rhombohedral BeMgN4W2 (space group R3m) was studied in B3LYP, where its magnetization M equals 0.00 μ_B/atom.
Within DFT-r2SCAN, rhombohedral AgSb2Te4Tl (space group R-3m) is found to have a magnetization M of 0.00 μ_B/atom.
cubic ScY3Zn4 (space group Im-3m) was studied in DFT-r2SCAN, where its magnetization M equals 0.00 μ_B/atom.
monoclinic Cl6K3Sc (space group P21/c) was studied in r²SCAN+rVV10, where its magnetization M equals 0.00 μ_B/atom.
trigonal Br6Na3Sc (space group P-31c) was studied in DFT-r2SCAN, where its magnetization M equals 0.00 μ_B/atom.
rhombohedral O3PSTl3 (space group R-3) was studied in r²SCAN+rVV10, where its magnetization M equals 0.00 μ_B/atom.
hexagonal MoSe6W2 (space group P-62m) was studied in DFT-r2SCAN, where its magnetization M equals 0.00 μ_B/atom.
CaRh2P2 (space group I4/mmm) was studied in DFT-PBEsol, where its magnetization M equals 0.00 μ_B/atom.
tetragonal CuGaMg (space group P4/nmm) was studied in DFT-r2SCAN, where its magnetization M equals 0.00 μ_B/atom.
BaAg2Se2 (space group P63/mmc) was studied in r²SCAN+rVV10, where its magnetization M equals 0.00 μ_B/atom.
Within DFT-r2SCAN, trigonal BiFI2La (space group P-3m1) is found to have a magnetization M of 0.00 μ_B/atom.
RbTlP2Se6 (space group Imm2) was studied in r²SCAN+rVV10, where its magnetization M equals 0.00 μ_B/atom.